Compound, Space group, Theory, Remark, E_f [eV/atom]
ZrSnSe2Te2, P-3m1, HSE06, doubtful: it includes the strain energy of another functional's geometry, -0.72